Calculated properties

formula	symmetry	functional	remark	total magnetic moment per atom [μB/atom]
TiCo$_4$Cu	F$\bar{4}$3m	revTPSS	doubtful	0.8